DFT results

compound & symmetry & theory & electron effective mass m* [m0] \\
\hline
orthorhombic YScSi₃N₄O₃ & Cmm2 & DFT (PBEsol) & 1.05 \\